Relaxed structures from a DFT study of Co on Ga's site at the threading edge (a-type) dislocation in GaN (P63mc)

They can include metastable forms and reference structures, such as a clean host or a free molecule. Learned potentials proposed many of the starting structures, and made any amorphous part.

The defect in the dipole's cell (CoGa339N340, charge -2, net moment 2 μB), relaxed in r2SCAN:
680
Lattice="27.1075 0 -0.0001 1.6682 27.6389 -0.0003 0 0 10.3674" pbc="T T T"
Ga 5.942 0.691 -0.001
Ga 7.635 3.454 0
Ga 18.029 8.421 0.001
Ga 21.159 8.38 0.001
Ga 24.295 8.428 0.001
Ga 14.938 8.548 0.002
Ga 27.397 8.562 0.001
Ga 3.309 8.775 -0.001
Ga 11.923 8.753 0.001
Ga 19.624 11.171 0.002
Ga 22.696 11.171 0.001
Ga 16.582 11.295 0.001
Ga 25.745 11.295 0
Ga 13.59 11.505 -0.001
Ga 21.159 13.925 -0.001
Ga 12.188 14.499 -0.001
Ga 6.078 14.644 -0.001
Ga 9.152 14.642 -0.001
Ga 4.518 17.373 0
Ga 7.614 17.425 0
Ga 10.707 17.377 0.001
Ga 6.031 20.167 -0.001
Ga 9.195 20.173 -0.001
Ga 21.162 19.592 0.086
N 24.297 8.43 1.95
N 14.931 8.561 1.95
N 27.404 8.572 1.948
N 3.319 8.796 1.94
N 11.914 8.775 1.943
N 6.136 9.193 1.891
N 9.096 9.173 1.895
N 19.626 11.174 1.942
N 22.694 11.172 1.941
N 16.586 11.305 1.943
N 25.741 11.302 1.942
N 1.628 11.532 1.941
N 13.597 11.526 1.943
N 4.562 11.827 1.926
N 10.667 11.814 1.928
N 7.619 11.939 1.922
N 21.159 13.917 1.93
N 18.143 14.03 1.933
N 24.181 14.016 1.931
N 15.174 14.283 1.941
N 27.153 14.276 1.939
N 3.023 14.521 1.936
N 12.201 14.519 1.938
N 6.073 14.657 1.936
N 9.158 14.656 1.936
N 19.675 16.705 1.91
N 22.649 16.683 1.906
N 16.749 17.034 1.937
N 25.574 17.013 1.934
N 1.461 17.24 1.937
N 13.758 17.251 1.939
N 4.517 17.382 1.941
N 7.614 17.431 1.942
N 10.709 17.387 1.942
N 23.904 19.746 1.918
N 18.42 19.771 1.92
N 26.898 19.945 1.931
N 15.419 19.972 1.934
N 2.887 20.084 1.942
N 12.332 20.105 1.944
N 6.034 20.164 1.946
N 9.193 20.172 1.947
N 19.482 0.166 1.963
N 22.84 0.202 1.964
N 16.121 0.257 1.966
N 26.238 0.345 1.962
N 2.539 0.519 1.964
N 12.719 0.451 1.966
N 9.314 0.645 1.97
N 5.942 0.671 1.97
N 17.841 2.916 1.962
N 21.154 2.888 1.961
N 24.485 2.948 1.962
N 14.498 3.034 1.965
N 0.752 3.085 1.963
N 11.096 3.235 1.97
N 4.169 3.272 1.968
N 7.635 3.446 1.983
N 19.529 5.624 1.959
N 22.788 5.631 1.958
N 16.266 5.696 1.961
N 26.069 5.716 1.96
N 12.963 5.848 1.966
N 2.287 5.877 1.964
N 5.703 6.149 1.975
N 9.559 6.12 1.978
N 18.026 8.425 1.951
N 21.159 8.38 1.95
N 21.175 19.475 1.97
N 21.133 22.278 2.049
N 17.561 22.532 1.961
N 24.725 22.492 1.96
N 14.181 22.745 1.954
N 28.125 22.695 1.951
N 4.333 22.832 1.953
N 7.614 22.892 1.955
N 10.887 22.863 1.955
N 19.437 25.104 1.969
N 22.848 25.078 1.969
N 26.283 25.247 1.959
N 16.007 25.314 1.961
N 2.578 25.425 1.957
N 12.621 25.508 1.961
N 5.945 25.564 1.96
N 9.28 25.597 1.962
Ga 19.726 18.521 2.548
Ga 22.604 18.49 2.544
Ga 22.948 21.43 2.545
Ga 19.312 21.476 2.546
Ga 19.491 2.006 2.59
Ga 22.826 2.041 2.591
Ga 16.151 2.097 2.592
Ga 26.196 2.177 2.592
Ga 12.764 2.291 2.594
Ga 2.493 2.356 2.595
Ga 5.926 2.529 2.598
Ga 9.337 2.503 2.598
Ga 21.158 4.724 2.592
Ga 17.881 4.753 2.593
Ga 24.444 4.784 2.592
Ga 0.66 4.917 2.593
Ga 14.582 4.87 2.593
Ga 4.054 5.108 2.597
Ga 11.207 5.072 2.599
Ga 7.646 5.309 2.637
Ga 16.433 7.534 2.596
Ga 19.579 7.462 2.595
Ga 22.742 7.469 2.595
Ga 25.897 7.552 2.595
Ga 1.9 7.698 2.596
Ga 13.334 7.674 2.597
Ga 4.911 7.909 2.595
Ga 10.321 7.886 2.598
Ga 21.16 10.216 2.594
Ga 18.071 10.262 2.595
Ga 24.253 10.266 2.594
Ga 15.024 10.403 2.595
Ga 27.308 10.412 2.594
Ga 3.196 10.637 2.591
Ga 12.033 10.62 2.592
Ga 6.114 10.982 2.59
Ga 9.115 10.968 2.592
Ga 19.625 13.002 2.59
Ga 22.694 13 2.59
Ga 16.594 13.143 2.591
Ga 25.733 13.138 2.59
Ga 1.606 13.379 2.589
Ga 13.617 13.375 2.59
Ga 4.58 13.64 2.592
Ga 10.648 13.631 2.593
Ga 7.616 13.741 2.592
Ga 21.157 15.731 2.581
Ga 24.189 15.841 2.58
Ga 18.135 15.858 2.581
Ga 15.192 16.135 2.587
Ga 27.134 16.126 2.586
Ga 3.021 16.352 2.59
Ga 12.202 16.352 2.591
Ga 6.075 16.478 2.592
Ga 9.153 16.478 2.592
Ga 16.867 18.892 2.581
Ga 25.453 18.868 2.579
Ga 1.369 19.079 2.585
Ga 13.846 19.093 2.586
Ga 4.475 19.214 2.588
Ga 10.749 19.22 2.589
Ga 7.614 19.261 2.59
Ga 26.473 21.748 2.565
Ga 15.821 21.781 2.567
Ga 2.704 21.909 2.58
Ga 12.508 21.933 2.582
Ga 5.985 21.995 2.585
Ga 9.244 22.004 2.586
Ga 21.139 24.123 2.558
Ga 24.591 24.311 2.573
Ga 17.689 24.356 2.574
Ga 28.017 24.518 2.581
Ga 14.28 24.576 2.582
Ga 4.285 24.664 2.585
Ga 7.617 24.728 2.587
Ga 10.934 24.7 2.586
Ga 19.461 26.949 2.584
Ga 22.828 26.922 2.584
Ga 16.058 27.149 2.588
Ga 26.229 27.076 2.587
Ga 2.533 27.255 2.589
Ga 5.932 27.405 2.59
Ga 9.292 27.443 2.591
Ga 12.655 27.351 2.59
Ga 7.61 8.454 2.721
N 16.44 7.53 4.542
N 19.58 7.463 4.543
N 22.741 7.471 4.542
N 25.891 7.55 4.54
N 1.881 7.688 4.535
N 13.351 7.662 4.537
N 4.875 7.883 4.524
N 10.354 7.86 4.528
N 7.607 8.16 4.514
N 18.064 10.247 4.537
N 21.16 10.204 4.536
N 24.259 10.252 4.536
N 15.015 10.382 4.536
N 27.317 10.392 4.535
N 3.206 10.616 4.531
N 12.022 10.597 4.533
N 6.129 10.94 4.508
N 9.099 10.923 4.511
N 19.616 12.979 4.528
N 22.702 12.977 4.527
N 16.573 13.114 4.53
N 25.753 13.111 4.529
N 13.597 13.348 4.534
N 1.626 13.353 4.532
N 4.596 13.615 4.525
N 10.63 13.604 4.527
N 7.615 13.718 4.522
N 21.156 15.696 4.513
N 18.107 15.818 4.515
N 24.214 15.803 4.514
N 15.174 16.104 4.53
N 27.152 16.096 4.528
N 3.036 16.33 4.531
N 12.186 16.329 4.533
N 6.081 16.462 4.532
N 9.147 16.461 4.532
N 22.653 18.427 4.468
N 19.666 18.451 4.471
N 25.465 18.833 4.52
N 16.852 18.855 4.523
N 1.377 19.06 4.532
N 13.838 19.072 4.534
N 4.48 19.205 4.537
N 10.745 19.209 4.538
N 7.615 19.255 4.539
N 15.795 21.787 4.541
N 26.5 21.757 4.539
N 2.712 21.92 4.544
N 12.501 21.94 4.545
N 5.988 22.005 4.545
N 9.242 22.012 4.546
N 17.67 24.407 4.547
N 24.607 24.367 4.546
N 14.269 24.606 4.549
N 28.027 24.554 4.546
N 4.291 24.691 4.549
N 19.491 2.04 4.555
N 16.146 2.131 4.557
N 22.831 2.075 4.554
N 26.2 2.213 4.553
N 12.757 2.326 4.56
N 2.497 2.391 4.558
N 9.332 2.529 4.569
N 5.928 2.554 4.568
N 21.159 4.745 4.55
N 17.883 4.773 4.552
N 24.444 4.805 4.55
N 0.656 4.941 4.552
N 14.585 4.892 4.554
N 4.05 5.135 4.561
N 11.208 5.099 4.563
N 7.64 5.322 4.596
N 19.195 21.511 4.56
N 23.083 21.477 4.558
N 21.136 24.202 4.571
N 7.619 24.749 4.551
N 10.93 24.721 4.551
N 19.454 26.996 4.557
N 22.833 26.969 4.556
N 26.238 27.12 4.552
N 16.047 27.19 4.555
N 2.54 27.294 4.553
N 5.937 27.435 4.557
N 12.646 27.382 4.557
N 9.29 27.469 4.558
Ga 19.482 0.181 5.182
Ga 22.834 0.222 5.181
Ga 16.126 0.275 5.181
Ga 26.232 0.373 5.181
Ga 2.536 0.549 5.182
Ga 12.724 0.474 5.182
Ga 5.942 0.69 5.183
Ga 9.317 0.663 5.183
Ga 17.843 2.93 5.182
Ga 21.154 2.902 5.182
Ga 24.482 2.967 5.182
Ga 0.747 3.111 5.182
Ga 14.502 3.053 5.182
Ga 4.168 3.303 5.182
Ga 11.098 3.261 5.182
Ga 7.635 3.453 5.184
Ga 19.531 5.63 5.182
Ga 22.785 5.639 5.182
Ga 16.273 5.701 5.181
Ga 26.062 5.726 5.18
Ga 2.278 5.887 5.175
Ga 12.973 5.854 5.177
Ga 9.561 6.141 5.174
Ga 5.705 6.176 5.172
Ga 18.028 8.419 5.185
Ga 21.159 8.378 5.185
Ga 24.295 8.425 5.184
Ga 14.937 8.546 5.186
Ga 27.398 8.56 5.185
Ga 3.309 8.775 5.183
Ga 11.923 8.752 5.185
Ga 6.164 9.137 5.162
Ga 9.064 9.116 5.164
Ga 19.623 11.165 5.186
Ga 22.697 11.165 5.186
Ga 16.579 11.29 5.186
Ga 25.748 11.289 5.185
Ga 1.635 11.514 5.181
Ga 13.589 11.505 5.182
Ga 4.58 11.801 5.178
Ga 10.649 11.787 5.179
Ga 7.618 11.916 5.178
Ga 21.159 13.907 5.183
Ga 18.131 14.014 5.184
Ga 24.192 14.004 5.184
Ga 15.163 14.265 5.18
Ga 27.163 14.26 5.179
Ga 3.036 14.503 5.182
Ga 12.188 14.5 5.183
Ga 6.078 14.644 5.183
Ga 9.152 14.642 5.183
Ga 19.66 16.679 5.186
Ga 22.661 16.663 5.185
Ga 16.748 17.02 5.175
Ga 25.573 17.002 5.173
Ga 1.461 17.227 5.181
Ga 13.757 17.236 5.182
Ga 4.518 17.374 5.184
Ga 7.614 17.425 5.184
Ga 10.707 17.377 5.184
Ga 18.46 19.749 5.174
Ga 23.857 19.724 5.171
Ga 26.869 19.939 5.176
Ga 15.446 19.963 5.178
Ga 2.873 20.085 5.18
Ga 12.345 20.102 5.181
Ga 6.03 20.167 5.182
Ga 9.196 20.173 5.183
Ga 21.123 22.324 5.226
Ga 24.708 22.517 5.16
Ga 17.574 22.555 5.164
Ga 28.107 22.715 5.172
Ga 4.325 22.849 5.178
Ga 14.197 22.76 5.173
Ga 7.615 22.906 5.18
Ga 10.894 22.876 5.179
Ga 19.444 25.121 5.184
Ga 22.837 25.095 5.184
Ga 16.02 25.334 5.178
Ga 26.268 25.271 5.178
Ga 2.57 25.452 5.179
Ga 12.628 25.527 5.179
Ga 5.943 25.585 5.18
Ga 9.283 25.615 5.181
Ga 21.167 19.172 5.276
N 19.482 0.164 7.149
N 22.841 0.204 7.146
N 16.119 0.259 7.148
N 26.239 0.347 7.145
N 2.539 0.52 7.147
N 12.718 0.452 7.149
N 17.841 2.916 7.146
N 21.154 2.888 7.145
N 24.486 2.949 7.145
N 14.498 3.034 7.149
N 0.752 3.086 7.146
N 19.529 5.624 7.143
N 22.787 5.632 7.142
N 16.266 5.696 7.145
N 26.069 5.717 7.144
N 12.963 5.848 7.15
N 2.287 5.877 7.148
N 18.027 8.427 7.135
N 21.159 8.382 7.134
N 24.297 8.431 7.134
N 14.931 8.562 7.134
N 27.404 8.573 7.132
N 3.319 8.796 7.123
N 11.914 8.775 7.126
N 6.136 9.193 7.075
N 9.096 9.173 7.078
N 19.627 11.177 7.126
N 22.694 11.176 7.125
N 16.587 11.307 7.128
N 25.74 11.305 7.126
N 1.627 11.532 7.124
N 13.597 11.525 7.126
N 4.562 11.827 7.11
N 10.667 11.814 7.112
N 7.619 11.939 7.106
N 21.159 13.925 7.113
N 18.145 14.036 7.119
N 24.178 14.025 7.117
N 15.174 14.282 7.123
N 27.152 14.275 7.122
N 3.023 14.52 7.12
N 12.201 14.519 7.122
N 6.073 14.656 7.119
N 9.158 14.656 7.12
N 19.676 16.728 7.104
N 22.646 16.71 7.103
N 16.748 17.031 7.115
N 25.575 17.011 7.112
N 1.46 17.24 7.122
N 13.758 17.251 7.123
N 4.517 17.381 7.125
N 7.614 17.43 7.126
N 10.709 17.387 7.126
N 21.167 19.475 7.061
N 23.912 19.74 7.094
N 18.409 19.766 7.098
N 26.901 19.946 7.115
N 15.415 19.973 7.118
N 2.888 20.085 7.125
N 12.33 20.105 7.126
N 6.034 20.164 7.129
N 9.192 20.172 7.13
N 17.531 22.547 7.125
N 24.756 22.508 7.122
N 14.175 22.747 7.134
N 28.131 22.697 7.131
N 4.335 22.832 7.135
N 7.614 22.892 7.138
N 10.885 22.864 7.137
N 19.423 25.109 7.148
N 22.859 25.081 7.149
N 26.288 25.25 7.141
N 16.002 25.317 7.143
N 2.58 25.426 7.14
N 12.619 25.509 7.144
N 5.945 25.564 7.144
N 9.279 25.597 7.145
N 9.314 0.646 7.154
N 5.942 0.671 7.153
N 11.095 3.235 7.154
N 4.169 3.273 7.152
N 7.635 3.446 7.166
N 5.703 6.149 7.159
N 9.559 6.121 7.161
N 21.126 22.314 7.191
Ga 19.491 2.006 7.776
Ga 22.827 2.042 7.776
Ga 16.15 2.099 7.777
Ga 26.197 2.178 7.776
Ga 12.763 2.292 7.778
Ga 2.494 2.356 7.778
Ga 5.926 2.529 7.782
Ga 9.337 2.503 7.782
Ga 21.158 4.725 7.777
Ga 17.882 4.754 7.777
Ga 24.444 4.784 7.776
Ga 0.66 4.917 7.777
Ga 14.582 4.871 7.777
Ga 4.054 5.108 7.781
Ga 11.207 5.073 7.783
Ga 7.645 5.309 7.821
Ga 16.434 7.534 7.78
Ga 19.579 7.463 7.779
Ga 22.742 7.47 7.779
Ga 25.897 7.553 7.779
Ga 1.899 7.698 7.78
Ga 13.335 7.674 7.781
Ga 4.911 7.909 7.779
Ga 10.321 7.886 7.781
Ga 21.16 10.217 7.779
Ga 18.072 10.264 7.78
Ga 24.252 10.268 7.779
Ga 15.025 10.405 7.779
Ga 27.307 10.414 7.778
Ga 3.196 10.637 7.774
Ga 12.033 10.62 7.775
Ga 6.114 10.982 7.774
Ga 9.115 10.968 7.775
Ga 19.626 13.006 7.776
Ga 22.692 13.005 7.776
Ga 16.596 13.146 7.776
Ga 25.73 13.142 7.776
Ga 1.606 13.379 7.773
Ga 13.618 13.375 7.774
Ga 4.579 13.64 7.776
Ga 10.648 13.631 7.776
Ga 7.616 13.741 7.776
Ga 21.156 15.74 7.772
Ga 18.138 15.867 7.775
Ga 24.184 15.851 7.774
Ga 15.192 16.133 7.771
Ga 27.134 16.123 7.77
Ga 3.021 16.351 7.774
Ga 12.201 16.352 7.775
Ga 6.075 16.478 7.776
Ga 9.153 16.478 7.776
Ga 22.596 18.528 7.778
Ga 19.726 18.552 7.78
Ga 16.856 18.882 7.766
Ga 25.463 18.858 7.764
Ga 1.372 19.078 7.77
Ga 13.842 19.092 7.771
Ga 4.476 19.213 7.772
Ga 10.748 19.22 7.773
Ga 7.614 19.261 7.773
Ga 19.169 21.491 7.766
Ga 23.123 21.453 7.766
Ga 26.499 21.749 7.757
Ga 15.799 21.782 7.759
Ga 2.709 21.91 7.764
Ga 12.503 21.934 7.766
Ga 5.986 21.996 7.769
Ga 9.243 22.004 7.77
Ga 21.136 24.169 7.813
Ga 24.604 24.324 7.769
Ga 17.676 24.367 7.769
Ga 28.021 24.52 7.767
Ga 14.275 24.578 7.768
Ga 4.286 24.664 7.769
Ga 7.617 24.728 7.771
Ga 10.933 24.7 7.77
Ga 22.832 26.925 7.779
Ga 19.456 26.953 7.779
Ga 26.232 27.079 7.772
Ga 16.055 27.153 7.773
Ga 2.534 27.257 7.773
Ga 5.932 27.406 7.774
Ga 9.291 27.444 7.775
Ga 12.654 27.352 7.774
Ga 7.61 8.454 7.905
N 19.491 2.042 9.74
N 16.144 2.135 9.741
N 22.833 2.078 9.738
N 26.202 2.215 9.737
N 12.756 2.327 9.744
N 2.497 2.392 9.742
N 21.16 4.745 9.734
N 17.883 4.774 9.735
N 24.445 4.807 9.734
N 0.656 4.942 9.736
N 14.584 4.893 9.738
N 4.05 5.136 9.745
N 11.208 5.099 9.747
N 16.44 7.531 9.725
N 19.581 7.465 9.726
N 22.741 7.473 9.726
N 25.891 7.552 9.724
N 1.881 7.689 9.718
N 13.352 7.663 9.721
N 4.875 7.883 9.708
N 10.354 7.86 9.711
N 7.607 8.16 9.697
N 18.066 10.25 9.721
N 21.16 10.207 9.72
N 24.257 10.255 9.72
N 15.017 10.384 9.72
N 27.314 10.395 9.719
N 3.206 10.615 9.715
N 12.022 10.597 9.717
N 6.129 10.939 9.692
N 9.099 10.923 9.694
N 19.619 12.985 9.712
N 22.698 12.984 9.712
N 16.581 13.122 9.715
N 25.744 13.12 9.714
N 13.598 13.346 9.717
N 1.625 13.351 9.716
N 4.596 13.614 9.709
N 10.63 13.604 9.71
N 7.615 13.717 9.706
N 21.155 15.71 9.695
N 18.129 15.841 9.705
N 24.191 15.829 9.703
N 15.173 16.098 9.714
N 27.152 16.091 9.712
N 3.036 16.329 9.715
N 12.186 16.328 9.716
N 6.081 16.462 9.715
N 9.147 16.461 9.716
N 19.725 18.522 9.689
N 22.586 18.505 9.686
N 16.831 18.836 9.703
N 25.485 18.814 9.7
N 1.384 19.058 9.716
N 13.83 19.07 9.718
N 4.482 19.204 9.721
N 10.742 19.209 9.722
N 7.615 19.254 9.722
N 19.049 21.491 9.705
N 23.237 21.459 9.704
N 15.768 21.789 9.728
N 26.529 21.759 9.726
N 2.721 21.92 9.727
N 12.492 21.94 9.729
N 5.99 22.005 9.729
N 9.24 22.012 9.729
N 21.135 24.248 9.744
N 17.665 24.413 9.736
N 24.614 24.374 9.735
N 14.265 24.608 9.734
N 28.03 24.557 9.731
N 4.293 24.692 9.733
N 7.619 24.75 9.734
N 10.928 24.722 9.734
N 19.445 27.004 9.745
N 22.842 26.977 9.744
N 26.242 27.124 9.736
N 16.043 27.194 9.739
N 2.542 27.296 9.737
N 5.937 27.436 9.74
N 12.645 27.384 9.741
N 9.289 27.47 9.742
N 9.331 2.53 9.753
N 5.928 2.555 9.752
N 7.639 5.323 9.779
Co 21.131 22.048 10.212
Ga 6.164 9.137 10.346
Ga 9.064 9.116 10.348
Ga 18.429 19.746 10.348
Ga 23.887 19.72 10.348
Ga 19.482 0.176 10.36
Ga 22.834 0.222 10.364
Ga 16.126 0.275 10.365
Ga 26.233 0.374 10.365
Ga 2.537 0.55 10.366
Ga 12.723 0.476 10.366
Ga 9.317 0.664 10.366
Ga 17.842 2.929 10.365
Ga 21.154 2.901 10.365
Ga 24.483 2.969 10.365
Ga 0.748 3.112 10.365
Ga 14.501 3.054 10.366
Ga 4.168 3.304 10.365
Ga 11.098 3.262 10.366
Ga 19.531 5.631 10.366
Ga 22.786 5.64 10.365
Ga 16.273 5.702 10.364
Ga 26.062 5.728 10.363
Ga 2.278 5.888 10.359
Ga 12.973 5.855 10.36
Ga 9.56 6.142 10.357
Ga 5.705 6.176 10.356
Ga 1.634 11.513 10.366
Ga 4.579 11.801 10.362
Ga 10.649 11.787 10.363
Ga 7.618 11.916 10.361
Ga 18.141 14.033 10.365
Ga 24.181 14.023 10.365
Ga 15.164 14.263 10.365
Ga 27.163 14.258 10.364
Ga 3.035 14.502 10.366
Ga 19.69 16.749 10.357
Ga 22.63 16.735 10.355
Ga 16.748 17.013 10.362
Ga 25.573 16.996 10.361
Ga 1.46 17.225 10.364
Ga 13.758 17.234 10.365
Ga 26.876 19.937 10.359
Ga 15.438 19.962 10.36
Ga 2.876 20.085 10.364
Ga 12.341 20.102 10.366
Ga 24.731 22.521 10.364
Ga 17.556 22.557 10.362
Ga 28.119 22.716 10.359
Ga 4.329 22.85 10.363
Ga 14.186 22.761 10.36
Ga 7.615 22.906 10.364
Ga 10.891 22.877 10.363
Ga 19.477 25.102 10.359
Ga 22.805 25.076 10.359
Ga 16.021 25.337 10.362
Ga 26.267 25.274 10.362
Ga 2.571 25.454 10.363
Ga 12.627 25.529 10.363
Ga 5.944 25.586 10.364
Ga 9.283 25.616 10.365
